r2SCAN+rVV10//rev-vdW-DF2 predicts that solid W(C$_{5}$H4tBu)2H$_{2}$ (hypothetical molecular crystal built by substitution into the Mo analogue's structure, P$\bar{1}$, 2 f.u. per primitive cell) (remark: the same calculation in rev-vdW-DF2 missed its lab check on differences between like compounds) has a ΔH$_{sub}$(298 K) of 121.2 kJ mol⁻¹.